Calculated properties

| crystal | space group | method | result |
|---|---|---|---|
| ZrRuAl | Pnma | r2SCAN | CIELAB lightness L* 80; CIE a* 0.00; color parameter b* -3; C*_ab 3 |
| Mg4Au2Zn | R-3m | r2SCAN | intraband plasma frequency 6.39 eV; root-mean-square Fermi velocity 10.2 ×10⁵ m/s; ρλ 13.0 ×10⁻¹⁶ Ω m²; min. plasma freq. 5.82 eV; Drude plasma energy (maximum over directions) 6.66 eV; best-axis ρλ 12.2 ×10⁻¹⁶ Ω m² |